Calculated properties

At the PET-OMat-S (machine-learned potential) level, Ir substituting for Co (next to 7 Si) in Ru3Co5Si8 (space group R3) (1 in 10) shows a substitution energy of -0.02 eV. According to HSE06, an In4GaAs4Sb(100) slab (space group I-4m2, #119) (thickness t = 4.3 Å) has a computed VBM–CBM gap of 1.32 eV. According to r²SCAN+D3(BJ), ZrPt4S5Se5 (space group Cm) has a formation energy from the elements of -0.71 eV atom⁻¹. According to revTPSS, NaCl (table salt) (space group Immm, #71) (+0.75% biaxial strain in the (110) plane) has a computed largest gap near EF of 5.422 eV and a computed HOMO-LUMO gap of 5.422 eV. Measurements on unstrained NaCl (NaCl structure, Fm-3m) find a band gap of 8.5 eV (approximate value). According to r2SCAN, a neutral Y-on-Ga antisite in YPt3Ga4 (space group P4/mmm) (32-atom cell, from the pure elements) has an E_f of -0.37 eV. According to PBEsol, a neutral interstitial nitrogen atom in CaCr2B6 (space group Immm, #71) (27 atoms per supercell) has a density of electronic states g(E) within roughly 0.4 eV on either side of the Fermi level of 0.420 states/eV per atom. According to MACE-MPA-0+D3(BJ) (machine-learned potential), LuSbI6 (space group C2, #5) (remark: without LO-TO splitting) has an ω_max(Γ) of 160 cm^-1. At the r2SCAN level, an Ir5Pt(100) slab (space group Cmmm, #65) (thickness t = 7.7 Å) (remark: doubtful) shows a density of electronic states g(E) within roughly 0.2 eV on either side of the Fermi level of 1.350 states/eV per atom.